Within r2SCAN+SOC, NiAs-type MnSb (space group P63/mmc) is found to have an orbital moment of Mn for c-axis magnetisation of 0.027 μB, an orbital moment of Sb for c-axis magnetisation of 0.019 μB, an orbital moment of Mn for a-axis magnetisation of 0.039 μB and an orbital moment of Sb for a-axis magnetisation of 0.018 μB.
The point defect V_H in CdSO₄·H₂O (space group P2₁/c) (reduced coordinates (0.43, 0.07, 0.3), position 4e) was studied in r2SCAN with HSE06 band edges, where its no-phonon line energy for electron trapping by the defect in charge state 0 equals 3.94 eV, its Franck–Condon relaxation energy on electron trapping by the 0 charge state equals 1.38 eV, its mean phonon energy E_ph for capture of an electron by the 0 charge state equals 98 meV, its classical CC-diagram barrier to nonradiative electron trapping by a defect of charge 0 equals 1.19 eV, its peak photon energy emitted if electron capture by the 0 charge state is radiative equals 2.56 eV and its free-to-bound emission linewidth at 300 K (electron capture in charge state 0) equals 0.88 eV.
Mn4Fe2Ga3 (space group P-3m1) was studied in r2SCAN+SOC, where its MAE density equals 0.24 MJ/m³, its magnetocrystalline anisotropy (MCA) equals 0.030 meV per magnetic atom, its magnetocrystalline anisotropy field μ₀H_A equals 0.33 T, its magnetic hardness parameter equals 0.30 and its upper limit of the energy product equals 391 kJ/m³.
Within r2SCAN with HSE06 band edges, the point defect Si_V in TlVO₉S₂ (space group P2₁2₁2₁) (defect formation energy minimized over growth conditions) is found to have an E_form at the VBM (q = 0) of 2.79 eV and an E_form at the VBM (q = -1) of 4.40 eV.
CrCu₃S₄ (space group I4̄2m) was studied in r2SCAN+SOC, where its orbital moment of S for c-axis magnetisation equals -0.002 μB and its orbital moment of S for a-axis magnetisation equals -0.002 μB.
CoPt5 (space group C2/m) was studied in r²SCAN, where its average Bader charge of Co equals 0.73 e and its average Bader charge of Pt equals -0.15 e.
Within r²SCAN, Hf3Co2Ir (space group P4/mmm) is found to have a magnitude of C_Q(Ir) of 300 MHz and a highest-frequency Ir NQR line of 150 MHz.
Within r2SCAN+SOC, Pt₆CoNb (space group C2/m) is found to have a magnetocrystalline anisotropy field μ₀H_A of 28 T.
The 197Au Mössbauer resonance in Al₂AuMn (space group P4/mmm) was studied in r²SCAN, where its quadrupole splitting ΔE_Q of Au equals 0.38 mm/s, its main component V_zz of the EFG tensor at Au equals 3.59 ×10²¹ V/m² and its EFG asymmetry (Au) equals 0.00.
HgCsI₃ (space group C2/m) was studied in r2SCAN+rVV10, where its main component V_zz of the EFG tensor at Hg equals -16.1 ×10²¹ V/m² and its EFG asymmetry (Hg) equals 0.88.
SnZn₈Au₂ (space group C2/m) was studied in r²SCAN, where its main component V_zz of the EFG tensor at Au equals -6.39 ×10²¹ V/m², its EFG asymmetry (Au) equals 0.36, its magnitude of C_Q(Au) equals 84.5 MHz and its highest-frequency Au NQR line equals 43.1 MHz.
Sn₂AuLa (space group P2₁/m) was studied in r²SCAN, where its magnitude of C_Q(Au) equals 227 MHz and its highest-frequency Au NQR line equals 116 MHz.
ScCu₂YO₂Se₂ (space group P4mm) was studied in HSE06+SOC, where its thermoelectric power of the undoped crystal at 900 K with density-of-states scattering equals -332 uV/K.
Sn₃Pt₁₂Cr (space group P4/mmm) was studied in r2SCAN+SOC, where its MAE density equals 2.10 MJ/m³.
The 193Ir Mössbauer resonance in Pd₃IrSc₂Si₄ (space group P4̄m2) was studied in r²SCAN, where its quadrupole splitting ΔE_Q of Ir equals -1.01 mm/s, its main component V_zz of the EFG tensor at Ir equals -6.53 ×10²¹ V/m² and its EFG asymmetry (Ir) equals 0.00.
Within r²SCAN, U₂AgLi₆N₆ (space group P3̄1c) is found to have a main component V_zz of the EFG tensor at Li of 0.068 ×10²¹ V/m², an EFG asymmetry (Li) of 0.85, a magnitude of C_Q(Li) of 0.066 MHz, a highest-frequency Li NQR line of 0.037 MHz, a main component V_zz of the EFG tensor at Ag of 4.68 ×10²¹ V/m² and an EFG asymmetry (Ag) of 0.01.
The point defect La_Ba in SrBaO₂ (space group R3̄m) (defect formation energy minimized over growth conditions) was studied in r2SCAN with HSE06 band edges (remark: further charges may be stable), where its E_form at the VBM (q = +1) equals -3.66 eV and its E_form at the VBM (q = 0) equals 0.33 eV.
lead titanate (space group P2₁/m) was studied in r2SCAN+rVV10 shifted to the HSE06 gap, where its calculated absorption onset energy minus bandgap equals 0.69 eV and its theoretical maximum power conversion efficiency of a 0.5 μm thick solar cell from direct absorption equals 0.0 %.
Within r²SCAN, In₄MnAgS₈ (space group R3m) is found to have a S c-axis RMS displacement at 298 K of 0.106 Å and a root mean square atomic displacement (S, ⊥ c, 298 K) of 0.108 Å.
Within r²SCAN, the 197Au Mössbauer resonance in Zn₅Au₃Ti (space group P6₃/mcm) is found to have an EFG asymmetry (Au) of 0.54.
BiCuSrSb (space group P4/nmm) was studied in r2SCAN+rVV10, where its fraction of daylight transmitted by a 10-nm-thick film equals 59 %.
Gd3CCl3 (space group I4132) was studied in r²SCAN, where its Curie-Weiss temperature θ_CW equals -19 K.
Within r2SCAN+U, a substitutionally disordered alloy of Mg(VₓCr₁₋ₓ)₂O₄ (x = 0.75) (space group I4₁/a) is found to have a spin magnetisation per atom of 0.00 μB/atom.
Within r2SCAN+rVV10, a GeBi₂Te₄/MoSeTe van der Waals heterostructure is found to have a dipole-induced potential step at the interface of 0.089 eV.
PtCuAg2 (space group Pmm2) was studied in r²SCAN, where its main component V_zz of the EFG tensor at Pt equals -8.94 ×10²¹ V/m² and its EFG asymmetry (Pt) equals 0.30.
The 197Au Mössbauer resonance in Sn₂AuPd₂ (space group P3̄m1) was studied in r²SCAN, where its quadrupole splitting ΔE_Q of Au equals 2.18 mm/s, its main component V_zz of the EFG tensor at Au equals 20.5 ×10²¹ V/m² and its EFG asymmetry (Au) equals 0.00.
Within r²SCAN, IrLaSe₃ (space group Pnma) is found to have a main component V_zz of the EFG tensor at Ir of 8.99 ×10²¹ V/m² and an EFG asymmetry (Ir) of 0.62.
Within r2SCAN+rVV10, RbNaPdAs (space group P21/m) is found to have a cell volume per atom of 26 A^3/atom.
Si on Al's site in AlF3 (space group Cmcm) (site 8d at 0.25 0.25 0, in the growth that favours it most) was studied in r2SCAN with HSE06 band edges, where its E_form at the VBM (q = +1) equals -5.41 eV, its E_form at the VBM (q = 0) equals 3.76 eV and its E_form at the VBM (q = -1) equals 11.92 eV.
CrZrB₄ (space group Cmmm) was studied in r2SCAN+SOC, where its orbital moment of Cr for a-axis magnetisation equals -0.007 μB.
MnCuGeS₄ (space group Imma) was studied in r2SCAN+SOC, where its MAE density equals 0.040 MJ/m³, its magnetocrystalline anisotropy (MCA) equals 0.031 meV per magnetic atom, its magnetocrystalline anisotropy field μ₀H_A equals 0.31 T, its magnetic hardness parameter equals 0.69 and its upper limit of the energy product equals 21 kJ/m³.
MgHgS2 (space group Pmc21) was studied in r²SCAN, where its rms vibrational amplitude of Mg in the a direction at 298 K equals 0.122 Å, its √⟨u_b²⟩ of Mg at 298 K equals 0.123 Å, its Mg c-axis RMS displacement at 298 K equals 0.125 Å, its rms vibrational amplitude of Hg in the a direction at 298 K equals 0.159 Å, its √⟨u_b²⟩ of Hg at 298 K equals 0.164 Å and its Hg c-axis RMS displacement at 298 K equals 0.164 Å.